With PBEsol, we obtain for the Si-decorated Σ3(111)/[1-10] coherent twin GB in fcc-Ir (segregant areal density 1.3 nm^-2) (remark: the same calculation in r2SCAN missed its lab check) a segregation energy from its most stable site in bulk Ir (negative if bound) (most stable site) of -0.12 eV.